First-principles data

| Crystal | Space group | Method | Result |
|---|---|---|---|
| ThFe2Al10 | Cmcm | DFT (r2SCAN) | occupation n_6d per Th atom 3.2; centroid of the occupied Th 6d PDOS (EF = 0) -3.06 eV; occupation n_5f per Th atom 0.6; centroid of the occupied Th 5f PDOS (EF = 0) -1.52 eV; occupation n_3d per Fe atom 7.1; centroid of the occupied Fe 3d PDOS (EF = 0) -1.73 eV |
| CaLaFeVO6 | Pc | r2SCAN+U | occupation n_5d per La atom 1.2; normalized first moment of the occupied La 5d projected density of states about the VBM -4.18 eV; occupation n_4f per La atom 0.2; normalized first moment of the occupied La 4f projected density of states about the VBM -3.11 eV; occupation n_3d per Fe atom 5.6; normalized first moment of the occupied Fe 3d projected density of states about the VBM -6.69 eV |
| BaMgGa2 | Pnma | DFT (r2SCAN) | occupation n_5p per Ba atom 6.0; centroid of the occupied Ba 5p PDOS (EF = 0) -13.54 eV; occupation n_4s per Ga atom 1.3; centroid of the occupied Ga 4s PDOS (EF = 0) -6.01 eV; occupation n_4p per Ga atom 2.9; centroid of the occupied Ga 4p PDOS (EF = 0) -1.80 eV |
| Ti6VS12 | C2/m | DFT (r2SCAN) | occupation n_3d per Ti atom 2.7; centroid of the occupied Ti 3d PDOS (EF = 0) -3.42 eV; occupation n_3d per V atom 3.8; centroid of the occupied V 3d PDOS (EF = 0) -1.88 eV; occupation n_3p per S atom 4.6; centroid of the occupied S 3p PDOS (EF = 0) -3.58 eV |
| Ba2CuZn2 | C2/m | DFT (r2SCAN) | occupation n_5p per Ba atom 6.0; centroid of the occupied Ba 5p PDOS (EF = 0) -14.15 eV; occupation n_3d per Cu atom 9.9; centroid of the occupied Cu 3d PDOS (EF = 0) -2.96 eV; occupation n_3d per Zn atom 10; centroid of the occupied Zn 3d PDOS (EF = 0) -7.42 eV |
| cubic Rb2MnF6 | - | r2SCAN+U | occupation n_4p per Rb atom 6.0; normalized first moment of the occupied Rb 4p projected density of states about the VBM -6.53 eV; occupation n_3d per Mn atom 4.6; normalized first moment of the occupied Mn 3d projected density of states about the VBM -2.99 eV; occupation n_2p per F atom 5.6; normalized first moment of the occupied F 2p projected density of states about the VBM -1.51 eV |
| Zr4AuZn | P4/mmm | DFT (r2SCAN) | occupation n_4d per Zr atom 3.2; centroid of the occupied Zr 4d PDOS (EF = 0) -1.63 eV; occupation n_5d per Au atom 9.5; centroid of the occupied Au 5d PDOS (EF = 0) -5.35 eV; occupation n_3d per Zn atom 9.9; centroid of the occupied Zn 3d PDOS (EF = 0) -7.34 eV |
| RbAgSnCl6 | P-31c | r2SCAN+rVV10 | occupation n_5p per Sn atom 1.7; occupation n_3p per Cl atom 5.5; normalized first moment of the occupied Cl 3p projected density of states about the VBM -2.55 eV |